First-principles data

SOGGA gives Ta substituting for Nb in HfNbCuSi2 (C2/m) (1 in 6) a density of states within about 0.4 eV of the Fermi level of 0.288 states/eV per atom.
OFR2 predicts that intermetallic Sr₈PtBi₅ (I4̄) has a density of states within about 0.4 eV of the Fermi level of 0.565 states/eV per atom.
GAM predicts that intermetallic IrSn (P3̄m1) has a density of states within about 0.4 eV of the Fermi level of 0.420 states/eV per atom.
DFT-HSE06 gives neutral interstitial calcium (Caᵢ) in intermetallic Ca₃Ag₂Al₉ (C2/m) (28-atom cell) a density of states within about 0.4 eV of the Fermi level of 0.286 states/eV per atom.